## AlAuGa (space group F4̄3m, #216)
r2SCAN results
density of states within about 0.4 eV of the Fermi energy: 0.281 states/eV per atom
energy of mixing ΔE_mix (reference states: AuAl₂ and AuGa₂, both in space group Fm3̄m): 2.088 meV per atom